First-principles data

According to r2SCAN+rVV10, a single Cu adatom on Mo(110) with W in a quarter of its top layer (remark: the added element's arrangement is assumed) has a nearest Mo neighbor distance in the transition-state geometry of the most favorable hop of 2.48 Å, an adatom height at the transition state of the easiest hop, relative to the clean surface's outermost atom of 2.01 Å, a Bader charge at the saddle point of the lowest-barrier hop of -0.20 e and a magnitude of the adatom's Hirshfeld spin moment at the transition state of the lowest-barrier hop of 0.00 Bohr magnetons.